Calculated properties

r²SCAN+rVV10 run on perovskite SnBaO3, Mg substituting for Sn, 1 in 8 finished: energy of substitution = 2.0 eV
DFT-r2SCAN run on Ga4CoRh2La (space group R-3m), (11-20) facet, 8.3 Å film finished: DOS within ~0.2 eV of EF = 0.572 states/eV per atom
DFT-r2SCAN run on ordered AgTaSe2.5S0.5 (space group Cm) finished: DOS within ~0.4 eV of EF = 0.064 states/eV per atom, AgTaS3–AgTaSe3 mixing energy (Cmcm endmembers as reference) = 6.199 meV atom⁻¹
DFT (LDA) run on HfS3 (space group P21/m), Cd substituting for S (site 3 of 3), 1 in 24 finished: largest local spin magnetic moment μ_spin = 0.000 μ_B
DFT (LDA) run on Ga2Zn2Y (space group I4/mmm), (100) facet, 10.1 Å film finished: work function φ = 4.4 eV
DFT-r2SCAN run on Co5BSi2 (space group I4/mcm), (101) facet, 7.7 Å film finished: DOS within ~0.2 eV of EF = 0.456 states/eV per atom, spin polarization near EF = -28.20 %, largest local spin magnetic moment μ_spin = 1.520 μ_B
HSEsol run on Hf5CN4 (space group C2/m), (100) facet, 18.5 Å film finished: calculated Eg = 0.0 eV
HSE12s run on Sc2CuSe4 (space group I41/amd), Br substituting for Se, 1 in 16 finished: DOS within ~0.4 eV of EF = 0.335 states/eV per atom
PET-OMat-S (machine-learned potential) run on VCu5Al2 (space group Pmmm), neutral Al-on-Cu antisite (next to 4 Al, 2 Cu and 2 V), 32-atom cell, from the pure elements finished: energy of formation = 0.0 eV
DFT-PBEsol run on PdRaO3 (space group P6_3mc), Cu substituting for Pd, 1 in 6 (remark: doubtful: the cell isn't fully relaxed) finished: energy of substitution = 1.1 eV
HSE12s run on Ir3PtGe4 (space group Pm), neutral Ge interstitial, 32-atom cell finished: DOS within ~0.4 eV of EF = 0.130 states/eV per atom
DFT-PBEsol run on BiInS2 (space group C2/m) finished: DOS within ~0.2 eV of EF = 0.144 states/eV per atom
PET-OMat-S (machine-learned potential) run on Ru8Ir (space group C2/m) finished: volume = 14 Å3/atom
sX-LDA run on AcAt3 (space group P6_3/m), (0001) facet, 9.8 Å film (remark: doubtful: it includes the strain energy of another functional's geometry) finished: surface energy σ = 0.3 J m⁻²
DFT-HSE06 run on pyrochlore Ti2Lu2O7, W substituting for Ti, 1 in 8 (remark: doubtful: differences from other cells or methods may come from unequal k-meshes, smearings or other settings) finished: largest local spin magnetic moment μ_spin = 1.026 μ_B
DFT-HSE06 run on In2ZnGeO6 (space group R3), Cd substituting for In (site 1 of 2), 1 in 8 finished: total spin moment per cell = 1 μ_B